Calculated properties

Crystal; Symmetry; Functional; Zero-frequency electronic refractive index; Electronic dielectric constant; Index of refraction n for 589 nm light; Double refraction at long wavelengths; Δn(589 nm); Direct absorption onset at α = 1 μm⁻¹ [eV]
CsRb2Ge2Br7; #12; r2SCAN+rVV10 shifted to the HSE06 gap; 2.23; 4.97; 2.44; 0.204; 0.272; 1.61